When MgY3Pd2CuAl2 (Amm2) is calculated with r²SCAN, the computed bandgap is 0.00 eV.